According to the bands' velocities (r²SCAN, with PBEsol's spin-orbit correction), L12 TiIr3 (Pm-3m, no. 221) has a ħω_p (r2SCAN, incl. any SOC correction) of 5.52 eV.

According to the bands' velocities (r²SCAN, with PBEsol's spin-orbit correction), Sc4Bi3Se (P4/mmm) (spin-orbit: if heavy) has a ħω_p (r2SCAN, incl. any SOC correction) of 2.78 eV.

According to the bands' velocities (r²SCAN, with PBEsol's spin-orbit correction), Hf5ZnSb3 (P63/mcm, no. 193) has a ħω_p (r2SCAN, incl. any SOC correction) of 2.16 eV.

At the the bands' velocities (r²SCAN, with PBEsol's spin-orbit correction) level, IrO2 (P42/mnm) shows a ħω_p (r2SCAN, incl. any SOC correction) of 3.32 eV.